Calculated properties

Q: What does RPBE give for Ag migration along the Σ5 (310)[001] symmetric tilt grain boundary in fcc Au (remark: the same calculation in r2SCAN missed its lab check; may depend on the cell's width)?
A: The Q = E_f + E_m along [1-30] (E_f = 0 if no defect must form) is 0.59 eV, the change in diffusion activation energy from bulk to boundary (direction of lowest activation energy) is -0.24 eV and the activation energy in the easiest direction minus the bulk value, plus the segregation energy is -0.29 eV.

Task: estimate the DFT (PBEsol) result for diffusion of Ni through the fcc Ag lattice (remark: the same calculation in r2SCAN missed its lab check).
Answer: Q_d, including any defect formation 2.00 eV

Q: What does DFT (r2SCAN) give for Al self-diffusion along the Σ3 (111)[1-10] symmetric tilt grain boundary in fcc Al (remark: this method missed its lab check)?
A: The Q = E_f + E_m along [1-10] (E_f = 0 if no defect must form) is 1.43 eV, the Q = E_f + E_m along [11-2] (E_f = 0 if no defect must form) is 1.43 eV and the change in diffusion activation energy from bulk to boundary (direction of lowest activation energy) is -0.09 eV.

Task: estimate the DFT (r2SCAN) result for Cu diffusion along the [1-100] symmetric tilt boundary with a (11-24) boundary plane in hcp Ru (remark: this method missed its lab check).
Answer: Q = E_f + E_m along [1-100] (E_f = 0 if no defect must form) 2.71 eV, Q = E_f + E_m along [22-4-3] (E_f = 0 if no defect must form) 2.42 eV, change in diffusion activation energy from bulk to boundary (direction of lowest activation energy) -2.33 eV and activation energy in the easiest direction minus the bulk value, plus the segregation energy -2.92 eV

Q: What does DFT (r2SCAN) give for diffusion of nitrogen along a Σ7 (321)[-111] symmetrical tilt grain boundary in face-centered cubic rhodium (remark: this method missed its lab check)?
A: The Q = E_f + E_m along [-111] (E_f = 0 if no defect must form) is 0.74 eV, the Q = E_f + E_m along [1-45] (E_f = 0 if no defect must form) is 0.87 eV, the change in diffusion activation energy from bulk to boundary (direction of lowest activation energy) is -0.49 eV and the activation energy in the easiest direction minus the bulk value, plus the segregation energy is -1.44 eV.

Q: What does DFT (r2SCAN) give for Mo self-diffusion in bulk bcc Mo (remark: this method missed its lab check)?
A: The Q_d, including any defect formation is 4.42 eV.

Q: What does RPBE give for migration of nitrogen in the plane of the coincidence interface between Rh(111) and the Ti-terminated (111) face of TiN (16:13 supercell match, relative rotation 13.9°, with the strain (-0.4% and -0.4%) applied to TiN) (remark: the same calculation in r2SCAN missed its lab check; an idealized interface)?
A: The Q = E_f + E_m along [-101] (E_f = 0 if no defect must form) is 1.87 eV, the Q = E_f + E_m along [1-21] (E_f = 0 if no defect must form) is 1.87 eV, the change in diffusion activation energy from bulk to boundary (direction of lowest activation energy) is 0.73 eV and the activation energy in the easiest direction minus the bulk value, plus the segregation energy is -1.13 eV.

Task: estimate the DFT (r2SCAN) result for Cu self-diffusion along the Σ19 (331)[1-10] symmetric tilt grain boundary in fcc Cu (remark: this method missed its lab check).
Answer: Q = E_f + E_m along [1-10] (E_f = 0 if no defect must form) 1.12 eV, Q = E_f + E_m along [11-6] (E_f = 0 if no defect must form) 1.19 eV and change in diffusion activation energy from bulk to boundary (direction of lowest activation energy) -0.84 eV

Task: estimate the RPBE result for W self-diffusion along the Σ9 (114)[1-10] symmetric tilt grain boundary in bcc W (remark: the same calculation in r2SCAN missed its lab check).
Answer: Q = E_f + E_m along [1-10] (E_f = 0 if no defect must form) 2.39 eV, Q = E_f + E_m along [22-1] (E_f = 0 if no defect must form) 3.13 eV and change in diffusion activation energy from bulk to boundary (direction of lowest activation energy) -2.49 eV

Task: estimate the DFT (PBEsol) result for bulk self-diffusion of iridium (remark: the same calculation in r2SCAN missed its lab check).
Answer: Q_d, including any defect formation 4.71 eV

Q: What does DFT (r2SCAN) give for diffusion of cobalt along the Σ5 (210)[001] symmetrical tilt grain boundary in body-centered cubic niobium (remark: this method missed its lab check)?
A: The Q = E_f + E_m along [001] (E_f = 0 if no defect must form) is 1.22 eV.